Calculated properties

HSE06 run on YTiZr6Cu4 (I4mm) finished: calculated E_gap = 0.00 eV